DFT results

Q: What does DFT (PBEsol) give for the (0001) surface of Te (P3121) (6.0 Å film)?
A: The surface energy is 0.2 J/m².

Q: What does MACE-MPA-0+D3(BJ) (machine-learned potential) give for Ba2In2O5 (No. 12)?
A: The formation energy is -2.2 eV per atom.

Task: estimate the r2SCAN meta-GGA result for BaSn2O3 (No. 74).
Answer: hole mass (harmonic mean over directions) 0.381 m_e

Q: What does SOGGA give for a (100) film of Cs2MoOF5 (about 10 Å thick ({110} on the underlying cubic axes), with Br for the outermost F)?
A: The ionization energy is 4.9 eV.

Task: estimate the DFT (PBEsol) result for In3AlAs2Sb2 (P3m1).
Answer: bulk modulus 50 GPa

Q: What does DFT (PBEsol) give for a neutral Te-on-Ti antisite in TlCuTiTe3 (P-1) (36-atom cell)?
A: The density of states within about 0.4 eV of the Fermi level is 0.342 states/eV per atom.

Task: estimate the HSE06 hybrid DFT result for a (100)-oriented surface of Au3SnSb2 (No. 139) (film thickness 8.0 Å).
Answer: work function 4.6 eV

Task: estimate the HSE06 hybrid DFT result for a (11-20)-oriented surface of ordered Mg0.5Hg0.25Zn0.25S (No. 156) (film thickness 9.9 Å).
Answer: surface energy 0.4 J/m²